We ran r²SCAN+rVV10 on a (100)-oriented K₂Sn₂O₃ surface [I2₁3, cubic] and found that its VBM depth below vacuum is 1.63 eV.